Simulation summary

r2SCAN meta-GGA predicts that VO₂(R) (remark: doubtful: it includes the strain energy of another functional's geometry) has an E_f of -2.64 eV per atom. Measurements on it find a formation enthalpy of -713 kJ/mol (tetragonal).